Calculated properties

At the Boltzmann equation in r2SCAN+U level, hexagonal Mg₄VO₅ [P6₃/mmc, No. 194] (remark: without scattering by spins) shows an average lattice thermal conductivity at room temperature (r2SCAN+U) of 25.9 W/m·K.